With rev-vdW-DF2, we obtain for Ba2CaO3 in P-3m1 an E_f of -2.80 eV/atom.

Calculations on Mg2PN3 in No. 36 with HSE06 with spin-orbit coupling where it matters, over all directions yield an average electron effective mass of 0.41 m₀.

Calculations on mullite-type Al5O9B with HSE06 yield a computed Eg of 6.79 eV.

With r²SCAN, we obtain for Ir3RuNb2(111) in No. 65 a specific surface energy of 2.98 J m⁻².

With r2SCAN+rVV10, we obtain for InDy3Se2 in No. 164 an E_f of -1.55 eV/atom.

Calculations on cubic hafnium dioxide in No. 225 with r2SCAN0 yield an E_f of -3.81 eV/atom. Experimentally, HfO2 (phase not stated) has a formation enthalpy of -1140 kJ/mol.

Calculations on SnGa2MgN4(110) in No. 82 with r²SCAN yield a specific surface energy of 2.15 J m⁻².

With r²SCAN, we obtain for Mg3V2O8 in Cmce a density ρ of 3.52 g/cm³, an E_compound − E_competing phases of -28 meV atom⁻¹ and a cohesive energy of the solid of 5.70 eV/atom. Experiment gives Mg3V2O8 (Cmce) a density of 3.473 g/cm³ (orthorhombic, calculated from X-ray cell).

Calculations on an interstitial S atom in lead zirconate titanate 50/50 in No. 99 with r²SCAN yield a net spin moment change of the simulation cell after inserting one sulfur atom of 0.00 μ_B.

With r2SCAN+rVV10, we obtain for α-BaZrP2O8(001) in No. 12 an ionisation energy I at the semilocal level of 4.64 eV and an electron affinity at the semilocal level of -0.36 eV.

With PBEsol, we obtain for Zr4NbC4 in I4/m an E_f of -0.80 eV/atom.

With r²SCAN, we obtain for the (0001) surface of Pd2AgAu in R3m a ΔE_OH* (r2SCAN) of 0.50 eV, a ΔE_OOH* (r2SCAN) of 3.91 eV and a r²SCAN relative adsorption energy ΔΔE_ads(OH − OOH) of -3.413 eV.

With r²SCAN, we obtain for Sc2Fe3Ir in P63/mmc a density ρ of 8.19 g/cm³, an E_compound − E_competing phases of 40 meV atom⁻¹, a cohesive energy of the solid of 5.30 eV/atom and a density of states at the Fermi level of 0.55 per eV per atom.

With r²SCAN, we obtain for Pd5Ta in No. 65 an incompressibility of 201 GPa.

Calculations on Mn13Si3 in P4mm with r²SCAN (remark: the magnetic order is undecided) yield a net magnetization of 0.00 μB/atom.

With r²SCAN, we obtain for Pt2Ge3(410) in No. 62 an O adsorption energy (r2SCAN) of 0.17 eV, a ΔE_CO* (r2SCAN) of -1.20 eV and a r²SCAN adsorption energy difference ΔE_O − ΔE_CO of 1.363 eV.